Calculated properties

1. ordered Mg0.7Zn0.3 (P63mc, hexagonal): DFT (r2SCAN) average QTAIM atomic volume of Mg 11.7 Å^3, average QTAIM atomic volume of Zn 39.9 Å^3
2. KNb2PS10 (Pca21): r2SCAN+rVV10 average QTAIM atomic volume of K 23.5 Å^3, average QTAIM atomic volume of Nb 12.1 Å^3, average QTAIM atomic volume of P 9.7 Å^3, average QTAIM atomic volume of S 26.7 Å^3
3. CrFeB2 (Pmc21, orthorhombic): DFT (r2SCAN) average QTAIM atomic volume of Cr 8.5 Å^3, average QTAIM atomic volume of Fe 9.2 Å^3, average QTAIM atomic volume of B 7.8 Å^3
4. LiMnRuO6 (C2, monoclinic): DFT (r2SCAN) average QTAIM atomic volume of Li 3.4 Å^3, average QTAIM atomic volume of Mn 6.5 Å^3, average QTAIM atomic volume of Ru 9.2 Å^3, average QTAIM atomic volume of O 14.2 Å^3
5. Ac5Am (Cmmm): DFT (r2SCAN) average QTAIM atomic volume of Ac 45.2 Å^3, average QTAIM atomic volume of Am 41.5 Å^3
6. FrAmS2 (R-3m, rhombohedral): r2SCAN+rVV10 average QTAIM atomic volume of Fr 39.7 Å^3, average QTAIM atomic volume of Am 20.7 Å^3, average QTAIM atomic volume of S 31.5 Å^3
7. LaRh6Sn4 (P-6m2, hexagonal): DFT (r2SCAN) average QTAIM atomic volume of La 21.6 Å^3, average QTAIM atomic volume of Rh 18.8 Å^3, average QTAIM atomic volume of Sn 17.1 Å^3
8. Cr2NiIr (P4/mmm, tetragonal): DFT (r2SCAN) average QTAIM atomic volume of Cr 10.0 Å^3, average QTAIM atomic volume of Ni 11.8 Å^3, average QTAIM atomic volume of Ir 18.5 Å^3
9. MgGe2VO6 (P21/c, monoclinic): r2SCAN+U average QTAIM atomic volume of Mg 4.8 Å^3, average QTAIM atomic volume of Ge 7.9 Å^3, average QTAIM atomic volume of V 9.9 Å^3, average QTAIM atomic volume of O 14.2 Å^3
10. Zr2NiPdSn2 (Pm, monoclinic): DFT (r2SCAN) average QTAIM atomic volume of Zr 15.3 Å^3, average QTAIM atomic volume of Ni 17.8 Å^3, average QTAIM atomic volume of Pd 22.8 Å^3, average QTAIM atomic volume of Sn 25.1 Å^3
11. Sr2Rh7P6 (P-421m): DFT (r2SCAN) average QTAIM atomic volume of Sr 17.8 Å^3, average QTAIM atomic volume of Rh 17.1 Å^3, average QTAIM atomic volume of P 16.4 Å^3
12. CaCu2Si (Cmcm, orthorhombic): DFT (r2SCAN) average QTAIM atomic volume of Ca 14.6 Å^3, average QTAIM atomic volume of Cu 18.7 Å^3, average QTAIM atomic volume of Si 18.2 Å^3